Calculated properties

DFT (PBEsol) gives an isolated Ni adatom on strained Ag(111) (in-plane ε_xx = ε_yy = −1.5%) (remark: the same calculation in r2SCAN+rVV10 missed its lab check on metal adatoms) an adsorption energy from the free atom (negative if bound) of -3.063 eV.